| Crystal | Symmetry | Case | Theory | Remark | Result |
|---|---|---|---|---|---|
| NiGeO3 | R-3 | (11-20)-oriented surface, slab thickness = 7.4 Å | HSE03 | - | ionization potential (IP) 7.85 eV |
| La4SbP2Se | P2/m | P-site C (CP) (site 1 of 2), site fraction 1/8 | r2SCAN | - | energy of substitution 3.99 eV |
| Sn2PtS3Se3 | P3m1 | - | r²SCAN+D3(BJ) | - | a 3.703 Å; lattice parameter c 17.46 Å |
| LaCuNiGe2 | P4/nmm | (100) surface, 8.4 Å film | r2SCAN | - | theoretical band-gap energy 0.00 eV |
| Mg6InAl | P4/mmm | Ag substituting for Mg (next to 2 Al, 2 In and 8 Mg), 16.7% Ag | WC | - | D(E) averaged from about 0.4 eV below to about 0.4 eV above EF 0.390 states/eV per atom |
| MoNi2Cu | P4/mmm | (110)-oriented surface, slab thickness = 5.5 Å | HSE06 | - | theoretical band-gap energy 0.00 eV |
| VMo | P4/nmm | - | MACE-MPA-0 (machine-learned potential) | without LO-TO splitting | maximum zone-center phonon frequency (no LO-TO splitting) 309 1/cm |
| Mg3AgIn12 | P4/mmm | Ga substituting for In (site 2 of 5), 8.33% Ga | r2SCAN | - | D(E) averaged from about 0.4 eV below to about 0.4 eV above EF 0.357 states/eV per atom |
| Te2Se | R3m | neutral Se monovacancy (VSe), 48 atoms/cell | LDA | - | theoretical gap between the highest occupied and lowest unoccupied levels 0.029 eV |
| TaAgS2 | P63/mmc | - | r2SCAN | - | a 3.322 Å; lattice parameter c 15.81 Å |
| Sr2InAu3Sn4 | P-4m2 | - | HSE06 | - | D(E) averaged from about 0.4 eV below to about 0.4 eV above EF 0.227 states/eV per atom |
| Sn4Si2Ge5N | P1 | middle pair | PBEsol | doubtful: it relaxed to a cell whose proportions differ from the given one's by over 8% | D(E) averaged from about 0.4 eV below to about 0.4 eV above EF 0.250 states/eV per atom; E(pair) − E(isolated defects) -1.423 eV |
| NbNiGe | I4/mmm | Ge-site Ga (GaGe), site fraction 1/10 | r²SCAN+SOC | doubtful: it includes the strain energy of another functional's geometry | energy of substitution 0.33 eV |
| paolovite (Pd2Sn) | - | Sn-site Au (AuSn), site fraction 1/8 | r²SCAN+SOC | - | D(E) averaged from about 0.4 eV below to about 0.4 eV above EF 0.313 states/eV per atom |
| Na4CuAgCl6 | Cmmm | - | PBEsol | - | incompressibility 31 GPa |
| Y6Pt13Ga4 | Im-3m | Ir substituting for Pt (6-fold site), 1 in 26 | PET-MAD-S 1.6 (machine-learned potential) | - | energy of substitution 1.09 eV |
| Sc5SbTe5 | P-1 | neutral Sb on the Te site (SbTe) (site 2 of 3), 33 atoms/cell | HSE06 | - | D(E) averaged from about 0.4 eV below to about 0.4 eV above EF 0.317 states/eV per atom |
| Sc4HfN4 | R-3m | (10-11) surface, 11.0 Å film | PBEsol | - | average nearest-neighbor distance 2.131 Å; slab thickness between the outermost nuclei 10.10 Å; separation of the closest pair of atoms 2.017 Å |
| InSbSe3 | - | In-site Ti (TiIn) in a sheet, site fraction 1/4 | HSE06 | - | theoretical widest band gap in the vicinity of the Fermi level 0.904 eV; theoretical gap between the highest occupied and lowest unoccupied levels 0.904 eV; net magnetic moment of the simulation cell (spin only) 1 μB; max. atomic spin moment ms 0.898 μB |
| Hf4ZnInC2 | P-6m2 | - | HSE06 | - | D(E) averaged from about 0.4 eV below to about 0.4 eV above EF 0.365 states/eV per atom |
| InGaAl8As8Sb2 | Pm | - | LAK | - | effective mass of electrons 0.12 m₀ |
| MoNiAu2 | P4mm | - | PBEsol | - | elastic modulus C13 171.0 GPa; elastic modulus C33 253.0 GPa; elastic modulus C44 64.89 GPa; VRH Poisson's ratio 0.367; vL (polycrystal) 4.354 km s⁻¹; speed of sound (shear waves, polycrystal) 1.994 km s⁻¹ |
| YbHg2 | - | thin film exposing the (11-20) face, around 10 Å in thickness | LDA | doubtful | D(E) averaged from about 0.2 eV below to about 0.2 eV above EF 0.727 states/eV per atom |
| NiVO4 | C2/c | - | PBEsol+SOC | - | magnetic moment 0.17 μB per atom |